Computed values

When SiF(CH₃)₃* → Si(CH₃)₃* + F* on Ru(0001) is calculated with RPBE//rev-vdW-DF2 (remark: a lower path, on which other bonds change too, may exist; only an estimate, as no saddle converged), the transition-state energy referenced to the vapour-phase reactant is 2.04 eV.
We ran optB88-vdW//rev-vdW-DF2 on the reaction CH3OH* → CH2OH* + H* on Mo(110) precovered with 10.7 F per nm² (1.12 nm² cell) (remark: the same calculation in rev-vdW-DF2 missed its lab check on clean surfaces' barriers; the layer has a lower arrangement that the search missed; the barrier may be too high, as the path starts above the reactants' lowest state; counts from the reactant's rearranged layer; the top may be too high, as its layer is in a higher form than the reactant's; any barrier to entering the layer is left out) and found that its transition-state energy referenced to the vapour-phase reactant is 0.18 eV.
We ran RPBE//rev-vdW-DF2 on SiH₄* dissociation into SiH₃* + H* on the Rh(111) surface at an acac coverage of 1.3 nm⁻² (1.57 nm² cell, acac: acetylacetonate) (remark: the path may rise further; only an estimate, as no saddle converged; further bonds break past the saddle) and found that its transition-state energy referenced to the vapour-phase reactant is 0.16 eV.
When ligand dissociation AlH₂(acac)* → acac* + AlH₂* on the (111) facet of Ir (acac: acetylacetonate) is calculated with r2SCAN+rVV10//rev-vdW-DF2 (remark: the same calculation in rev-vdW-DF2 missed its lab check; the path may rise further; the barrier may be far too high, as the path may not begin at the reactant's lowest pose; only an estimate, as no saddle converged), the transition-state energy referenced to the vapour-phase reactant is -0.49 eV.